Within WC, FeAu₂Ni in P4/mmm, no. 123 is found to have a density of states within about 0.2 eV of the Fermi level of 0.718 states/eV per atom, a mean Fermi velocity of 3.913 10⁵ m/s, a spin polarisation near the Fermi level of -45.16 % and a largest spin moment on one atom of 2.845 μB.

Within DFT-r2SCAN, Pt₂MnGa in Fm3̄m, no. 225 is found to have a density of states within about 0.2 eV of the Fermi level of 0.447 states/eV per atom, a mean Fermi velocity of 7.562 10⁵ m/s, a spin polarisation near the Fermi level of -17.59 % and a largest spin moment on one atom of 4.028 μB.

WHfSe₂Te₂ in P6̄m2, no. 187 (+1% uniaxial strain along [11-20]) was studied in r2SCAN+D3(BJ), where its density of states within about 0.2 eV of the Fermi level equals 0.257 states/eV per atom, its energy relative to the unstrained cell equals 0.721 meV/atom and its uniaxial stress, positive in tension equals 0.823 GPa.

Within DFT-PBE, Ga₂AlNSb₂ in Imm2, no. 44 is found to have a density of states within about 0.2 eV of the Fermi level of 0.313 states/eV per atom.

Within r2SCAN+rVV10, Pb₃Si₅ in Pmm2, no. 25 is found to have a density of states within about 0.2 eV of the Fermi level of 0.207 states/eV per atom.

AlNbAs₂Cl₂ in P2/m, no. 10 (at 8 GPa) was studied in DFT (LDA), where its density of states within about 0.2 eV of the Fermi level equals 0.467 states/eV per atom.

ZrReS₄ in P6̄m2, no. 187 was studied in DFT-r2SCAN, where its density of states within about 0.2 eV of the Fermi level equals 0.499 states/eV per atom, its spin polarisation near the Fermi level equals 35.28 % and its largest spin moment on one atom equals 0.163 μB.

Within DFT-PBEsol, CrVCN in P4/mmm, no. 123 (on the lattice of CrTiCN) is found to have a density of states within about 0.2 eV of the Fermi level of 0.887 states/eV per atom, a mean Fermi velocity of 2.830 10⁵ m/s, a spin polarisation near the Fermi level of 24.21 % and a largest spin moment on one atom of 1.298 μB.